formula & symmetry & case & functional & remark & result \\
\hline
LiPdCd2 & Fm-3m & wavelength: 633, thickness: 10 & PBEsol, from the optical spectrum & - & plasma energy of the free electrons 7.95 eV \\
PdIn2Te3 & R-3m & - & PBEsol with the coupling to phonons & - & Sommerfeld coefficient γ 10.19 mJ/(mol K²) \\
ilmenite TiSnO3 & - & - & r²SCAN with independent particles and r²SCAN's gap, where absorption reaches 1 per μm & by direct transitions alone, 0.43 eV above the indirect gap & photon energy at which absorption reaches 1 per μm 1.93 eV \\
GaGeSiAs & R3m & - & HSE06 & - & calculated band gap 1.3 eV \\
Cs2SiP2 & Ibam & - & r²SCAN, of the electrons alone, at long wavelengths & - & birefringence 0.443; refractive index 2.282 \\
NbNi2Ir & Pmmn & - & r²SCAN, from the Fermi surface & - & mean plasma frequency 2.29 eV \\
NaGeBr3 & R3c & - & r²SCAN+rVV10, for one domain at 0 K & - & size of the longitudinal piezoelectric coefficient d along c 37.5 pC/N \\
delafossite AgScO2 & - & - & r2SCAN & - & electron effective mass 0.63 electron masses \\